At the Stillinger-Weber (force field) level, a sheet of MoTe2 (+1.2% uniaxial strain along a shortest lattice vector) shows an energy relative to the unstrained cell of 1.312 meV/atom and a uniaxial stress, positive in tension of 0.947 N/m.

According to SevenNet-0 (machine-learned potential), Tl3NbSe4 (space group I-43m) (-1% biaxial strain in the (110) plane) has an energy relative to the unstrained cell of 0.103 meV/atom and a mean in-plane stress, positive in tension of -0.064 GPa.

According to MACE-MPA-0 (machine-learned potential), Mn2NiCu (space group R3m) (+2.4% shear strain between [0001] and [11-20]) has an energy relative to the unstrained cell of 1.203 meV/atom and a shear stress of 1.425 GPa.

According to SevenNet-l3i5 (machine-learned potential), RuCo3NiSi10 (space group Imm2) (+2% biaxial strain in the (001) plane) (remark: doubtful: it relaxed to a cell whose proportions differ from the given one's by over 8%) has an energy relative to the unstrained cell of 2.642 meV/atom and a mean in-plane stress, positive in tension of 1.378 GPa.

At the SevenNet-l3i5+D3(BJ) (machine-learned potential) level, ordered CuIn0.5Al0.5O2 (space group Imm2) (-3% biaxial strain in the (100) plane, other dimensions held) shows an energy relative to the unstrained cell of 33.32 meV/atom and a mean in-plane stress, positive in tension of -16.14 GPa.

According to SevenNet-0 (machine-learned potential), ordered ZnIn0.5Al1.5O4 (space group Cm) (-4.5% biaxial strain in the (010) plane) has an energy relative to the unstrained cell of 35.79 meV/atom and a mean in-plane stress, positive in tension of -11.47 GPa.

At the DFT (r2SCAN) level, W7Mo (space group P-4m2) (-1% uniaxial strain along [110]) shows an energy relative to the unstrained cell of 1.669 meV/atom and a uniaxial stress, positive in tension of -3.246 GPa.

According to DFT (PBE), delafossite CuAlO2 (space group R-3m) (+1.2% biaxial strain in the (0001) plane) has an energy relative to the unstrained cell of 2.704 meV/atom and a mean in-plane stress, positive in tension of 3.753 GPa.